BaPd₂Sr₂(1 0 0) slab (space group Cmc2₁, orthorhombic), thickness t = 4.5 Å
functional: GGA-PBEsol
theoretical band gap: 0.0 eV